| Crystal | Symmetry | Case | Functional | Remark | Result |
|---|---|---|---|---|---|
| carbon-doped polar orthorhombic Hf0.5Zr0.5O2 (space group Pca2_1), C on 3.12% of anion sites, compensating V_O on 3.12% of O sites | - | fully relaxed Hf16Zr16C2O60 supercell, one special quasi-random structure | HSE06 hybrid DFT | not checked against measurements | average high-frequency dielectric constant ε∞ 4.77 |
| bare β-Ga2O3(010) | - | surface O atom (bonded to 2 Ga, and to B of the adsorbate; 0.2 Å above the adsorbate-free surface's top heavy atom) beside reacted BCl3 (split into BCl2 (on Ga and O) and Cl (on Ga)), coverage 0.73 per nm² | r²SCAN+rVV10 | the surface is metastable, as it has a lower form; other products may be lower | internuclear distance of the oxygen-gallium bond 1.95 Å; length of the O-B bond to the adsorbed species 1.49 Å |
| Zr/Ta(110) (single adatom) | - | - | RPBE | the same calculation in r2SCAN+rVV10 missed its lab check on metal adatoms | E_ads (vs. isolated atom, negative = bound) -5.358 eV |
| GaAs | F-43m | Bi on As's site at the As core of the 30° Shockley partial, Burgers vector 1/6⟨112⟩, line along ⟨110⟩, glide plane (111), core structure: glide set, with its core atoms paired along the line, one defect per 16.0 Å of line | HSE06 on r²SCAN geometries | the same calculation in r2SCAN missed its lab check in Si | defect–dislocation binding energy at EF = EV + 0.12 eV, positive for attraction 0.36 eV; defect–dislocation binding energy at EF = EV + 0.93 eV, positive for attraction 0.47 eV |
| the reaction SiH2Cl2* → SiHCl2* + H* on Si-terminated Mo3Si(110) precovered with 7.4 Br per nm² | - | 1.35 nm² cell | rev-vdW-DF2 | the saddle has no imaginary mode on a rigid slab; the layer rearranges into a higher form than its reference, and a lower one may exist | Si-H bond length in the transition state (breaking bond) 1.95 Å; Bader charge on the adsorbate in the transition state (net) -0.43 e; zero-point vibrational energy correction to the forward reaction barrier -0.07 eV |
| bare α-Al2O3(1-102) | - | ordered monolayer of the carboxylic acid C11H5F17O2 (R-COOH → RCOO* + H*, R = 1H,1H,2H,2H-perfluorodecyl, H* on a surface anion), 2.74 molecules per nm², 2 per cell | BEEF-vdW on rev-vdW-DF2 geometries | this kind of calculation missed its lab check; such changes were mostly too negative | surface-dipole contribution to the work function change on coating (vacuum-level step, no band bending) -0.28 eV |
| HfZrO4 | Pc | Al on Zr's site next to Sc on Hf's site, polar orthorhombic phase, Hf and Zr in alternate (001) planes, charge -1, spin 1/2, about C1 symmetry | PBEsol on HSE06 geometries | this charge is never the stable one | sum of Al atomic spin populations -0.01 electrons; sum of Hf atomic spin populations 0.00 electrons; sum of O atomic spin populations 1.03 electrons; sum of Sc atomic spin populations -0.01 electrons; sum of Zr atomic spin populations -0.01 electrons |
| the reaction O2* → 2 O* on Rh(111) precovered with 1.3 hfac per nm² | - | 1.57 nm² cell, hfac: hexafluoroacetylacetonate | rev-vdW-DF2 | - | dTS(O–O) of the breaking bond 1.68 Å; absolute value of the transition-state imaginary frequency, frozen slab 398 cm-1; Bader charge on the adsorbate in the transition state (net) -0.86 e; zero-point vibrational energy correction to the forward reaction barrier -0.03 eV |
| CoCl2* on Co/Si-terminated CoSi(100) with Si* preadsorbed at 13.7 nm⁻² | - | cell cross-section 1.17 nm^2 | rev-vdW-DF2 | this method missed its lab check on clean surfaces; it may split as it lands | adsorbate binding energy (negative = attractive) -3.76 eV; adsorption energy relative to that on the clean surface (positive = destabilized) 0.21 eV |
| β-Si3N4 | P63/m | C on Si's site next to Ti on Si's site, net spin 1 μB at charge -1 and 0 μB at charge -2, in a metastable form at charge -2 | r²SCAN + one-dimensional multiphonon theory with HSE06 coupling | it has rearranged away from the named sites; a lower electronic state was found; one vibration describes it poorly; from an extrapolated curve; other routes probably dominate; such values missed their lab check badly, and real capture can be far faster | σp (direct multiphonon, 300 K, q = -2) 2.7e-22 cm² |
| rutile (titanium dioxide) | - | Pd_Ti defect, total magnetic moment 1 μB for q = -1 and 2 μB for q = -2 | HISS | depends on the cell's size; such barriers missed their lab check, and real ones can be far lower | activation barrier for capture of an electron at charge -1, Marcus model 0.03 eV |
| loss of one H atom from adsorbed CH3CH(CH3)CH3 to the Al/Ru-terminated RuAl(110) surface, leaving CH3CH(CH2)CH3* and H* | - | - | harmonic transition-state theory on optB88-vdW//rev-vdW-DF2 | the same calculation in rev-vdW-DF2 missed its lab check on barriers | log₁₀ of the forward rate constant kf (s⁻¹) at 200 °C 5.4; log₁₀ of the forward rate constant kf (s⁻¹) at 300 °C 6.6; log₁₀ of the forward rate constant kf (s⁻¹) at 400 °C 7.5; log10 of the reverse rate constant in s⁻¹ at 300 °C, per site at unit coverages 7.1; log10 of the reactive sticking coefficient at 300 °C -3.3 |
| clean TiN(100) | - | one impact of a neutral 25 eV F atom, θ = 0°, aim point 0.1 Å from the topmost Ti, impact parameter 0.10 Å to an Ti at depth 0.2 Å and 0.10 Å to an N at depth 2.2 Å, T = 0 K, depth positive below the host's top atom, negative above | r²SCAN molecular dynamics | one trajectory, not a mean | potential energy gained by the system at time 0.5 fs -2.93 eV; potential energy gained by the system at time 4.2 fs -3.97 eV; potential energy gained by the system at time 7.9 fs -4.81 eV; potential energy gained by the system at time 12.5 fs 16.55 eV; potential energy gained by the system at time 13.3 fs 19.25 eV; potential energy gained by the system at time 21.5 fs 1.28 eV |
| a free-standing (010) film of 6 cation layers cut from polar orthorhombic (Pca21) HfO2 | - | polar axis c, 2×1 cell, bare, doped with 2 Y for Hf and 1 O vacancy per 53 Å² cell, dopants in the middle layers | PBEsol on r²SCAN+rVV10 geometries | not checked against measurements; includes the doped film's leaving its phase | doping reaction energy (reactant: bixbyite Y2O3, by-product: monoclinic HfO2) -0.470 eV per Y |
| Ag-for-W substitution in amorphous Ru46W28N26 | - | averaged over sites | r2SCAN meta-GGA | not checked against measurements; a learned potential made the glass; only 2 sites gave a value; sites were chosen for an easy hop of the host's atom | E_bind to an adjacent W vacancy (> 0 for attraction) -0.26 eV |
| Si3N4 layer on the (001) surface of silicon | - | Si atom (bonded to 4 N at 1.69 to 1.79 Å; 2.8 Å from the defect's centre; 3.1 Å into the amorphous Si3N4 from the interface) at interstitial H (charge +1; 4.2 Å into the amorphous Si3N4 from the interface) in a stack | HSE06 ΔSCF | atoms' shifts narrowly missed their lab check; one small model of the interface; the frozen core made Si's shifts 12% too large in test molecules | Si 2p binding energy shift with respect to the same atom without the defect 0.38 eV |
| wurtzite Zn0.67Mg0.33O doped with Na on 8.33% of cation sites and charge-compensated by vacancies on 4.17% of the O sites | - | fully relaxed Zn28Mg16Na4O46 supercell, one special quasi-random structure | r²SCAN+rVV10 | - | average Z*_Born(O) for directions perpendicular to c -1.93 e; mean Z*∥(O), parallel to c -2.00 e |
| Al3Ni2 | P-3m1 | vacancy-mediated migration of Mo, substitutional on the Al site, paired with V_Al | r2SCAN meta-GGA | this method missed its lab check | activation energy of diffusion at a fixed vacancy concentration 0.74 eV |
| substitutional fluorine impurity (F_O) in amorphous In-Ga-Zn-O of composition In:Ga:Zn = 4:2:3 | - | on a fourfold-coordinated O site with Ga (1.89, 1.92 Å) and In (2.29, 2.30 Å) neighbors in the defect-free host | HSE06 hybrid DFT | a learned potential made the glass; not checked against measurements; one site in one model | Fermi level, counted upwards from the conduction band minimum, at which the ion takes two electrons and parts into a neutral O vacancy and a distant ion (charge +1) 0.93 eV |
| gaseous Bi(OH)2 | - | name: dihydroxobismuth | binary-encounter-Bethe (BEB) theory on G0W0 levels//ωB97X-D3(BJ) | not checked against measurements | total ionization cross section at an incident electron energy of 8 eV 0.0169 Å²; total ionization cross section at an incident electron energy of 10 eV 0.334 Å²; total ionization cross section at an incident electron energy of 12 eV 0.761 Å²; total ionization cross section at an incident electron energy of 15 eV 1.92 Å²; total ionization cross section at an incident electron energy of 20 eV 3.80 Å²; total ionization cross section at an incident electron energy of 30 eV 6.36 Å² |
| pristine (0001) facet of h-La2O3 | - | reaction La(tfac)3* + 3 H* (on O) → La vacancy holding 3 H + La(tfac)3(g) (tfac = trifluoroacetylacetonate) at a top La atom (originally bonded to 6 O), 1.20 nm^2 surface supercell | rev-vdW-DF2//r²SCAN+rVV10 | not checked against measurements; crowded by its periodic images | energy to desorb the etch product 3.72 eV |
| a Si vacancy with added 4 H near the interface of HfO2 on Si(001) | - | 3.1 Å into the Si from interface 1, the upper (001) face of Si against HfO2 | HISS | one site in one model; includes a wider rearrangement of the stack; the carrier is trapped on other atoms nearby; its depth differs with its charge; not checked against measurements | EB (positive = exothermic binding) from 4 atomic H, same charge +1 on both sides of the reaction 11.69 eV |
| amorphous-phase InGaZnO4 | - | O atom (bonded to 1 In, 1 Ga and 1 Zn; 3.04 Å from the defect) at interstitial H (charge -1; as H on metal; nearest metals Ga at 1.7 Å, Zn at 1.7 Å, Zn at 2.7 Å, Ga at 3.3 Å and Ga at 3.3 Å) | HSE06 on r²SCAN geometries | such values missed their lab check; a learned potential made the glass; usually not the lowest form at this charge; includes a lasting rearrangement of the glass | C_Q(¹⁷O) 5.41 MHz |
| CH adsorbed on silicon-terminated NiSi2(111) after deposition of 15.6 at./nm² of silicon | - | cell cross-section 1.15 nm^2 | r²SCAN+rVV10//rev-vdW-DF2 | the same calculation in rev-vdW-DF2 missed its lab check on clean surfaces; the surface itself rearranges; an adsorbed state may be short-lived | energy of formation from CH4(g) and H2(g) 2.18 eV; adsorption energy relative to that on the clean surface (positive = destabilized) 0.06 eV |
| amorphous In2O3 | - | In atom (bonded to 5 O; 3.06 Å from the defect) at an O vacancy with one H 2.6 Å away (charge -1; as H on metal; the missing O was bonded to 4 In; the metals nearest to the vacant site are In at 1.8 Å, In at 2.1 Å, In at 2.3 Å, In at 3.0 Å and In at 3.9 Å) | r2SCAN meta-GGA | such values missed their lab check, which had only other elements; a learned potential made the glass; it may ionize in a larger cell; metals trap two of the electrons, and in HSE06 such forms are almost never as stable as charge +1; the sign means little, as η is near 1 | ¹¹⁵In nuclear quadrupole coupling constant (C_Q) -171 MHz; asymmetry ηQ of the quadrupole coupling tensor 0.93 |
| the fourth transition state in the aqueous cleavage of the Si-O bond of Si(OSiH3)3-OH (a cluster model of SiO2) by water (helped by ethylenediamine) | - | 3 further explicit waters, etchant at 1 mol/L, associative path; at this point: Si-O breaks and H transfer | ωB97M-V/SMD//B3LYP-D4 | - | WBI(Si–O_leaving) 0.22; central Si atomic charge (IAO) 1.87 e; IAO charge q(O) of the leaving atom -0.76 e |
| aqueous conversion of [Co(C3H2O4)(OH)(H2O)3] (octahedral, singlet, ligand bound by 2 carboxyl O) to [Co(C3H2O4)(OH)(H2O)4] (octahedral, singlet, ligand bound by 1 carboxyl O) | - | balanced by liquid water; ligand, in any protonation state: malonate | r²SCAN-D4/SMD//B3LYP-D4 with no outer waters | not checked against measurements | standard Gibbs energy change at 25 °C 27.3 kJ mol⁻¹ |
| α-cristobalite SiO2(101) with a single-silanol density of 4.9 nm⁻² | - | band of the antisymmetric C-H stretch of CH3 bonded to C (2 modes per cell) at the reacting site before the step O-Hf(NEtMe)(OH)2* + H2O → O-Hf(OH)3* + HNEtMe (earlier: Hf(NEtMe)4 binds at O-H and loses NEtMe as HNEtMe, then H2O replaces the grafted group's NEtMe with OH, releasing HNEtMe (twice)), supercell cross-section 1.6 nm² | r²SCAN+rVV10 | - | avg. bond length (stretching bonds) 1.093 Å; bond-projected interatomic force constant in Cartesian coordinates 29.8 eV/Å² |
| Cl-decorated V_N near the interface between SiO2 and GaN(1-100) | - | 0.5 Å deep in GaN, measured from interface 1 | HSE06 hybrid DFT | one site in one model; the defect moves or rebonds away from this site; includes a wider rearrangement of the stack; not checked against measurements | Cl BE w.r.t. isolated atom (Fermi level at GaN VB maximum, positive = bound) 1.21 eV; binding energy with respect to free atomic chlorine for a mid-gap Fermi level in GaN (positive means favourable) 2.82 eV |
| rhombohedral yttrium oxyfluoride | - | Rh_Y defect | G0W0 from r²SCAN + r²SCAN relaxation energies | less sure for a partly filled d or f shell; the host's gap may be too narrow; not converged with the cell's size; not checked against measurements | transition level ε(2+/+) measured from the VBM 1.99 eV; transition level ε(-/2-) measured from the VBM 4.32 eV |
| single Ti adatom on Ir(111) with both in-plane lattice constants reduced by 1.5% | - | - | r²SCAN+rVV10 | this method missed its lab check on metal adatoms | E_ads (vs. isolated atom, negative = bound) -6.306 eV |
| non-crystalline In-Zn oxide of metal composition In:Zn = 1:2 | - | Zn atom (with a share of the trapped electrons; neighbours O at 1.95, 1.96 and 2.01 Å; nearest metal In at 2.65 Å; 2.09 Å from the defect) at an O vacancy (charge 0; the missing O was bonded to 2 In and 2 Zn; nearest metals In at 1.7 Å, Zn at 2.1 Å, Zn at 2.4 Å, In at 2.6 Å and Zn at 3.2 Å) | LAK ΔSCF on r²SCAN geometries | not checked against measurements; a learned potential made the glass; it may ionize in a larger cell | ΔEB(Zn 2p) with respect to the pristine-film Zn average -0.28 eV |